First-principles data

1. TiSi3NbC5 [P3m1]: hybrid DFT (HSE06) average DOS within approximately ±0.2 eV of the Fermi level 0.225 states/eV per atom
2. orthorhombic Ca2In [Pnma]: LAK average DOS within approximately ±0.4 eV of the Fermi level 0.710 states/eV per atom